{"formula": "HfZrO4", "sg": "P21/c", "xc": "PBEsol", "energy relative to the I41/a structure [meV/atom]": 29.68}
{"formula": "tetragonal zircon VBiO4", "xc": "PBEsol", "remark": "doubtful: it includes the strain energy of another functional's geometry", "energy relative to the I41/a structure [meV/atom]": -1.02}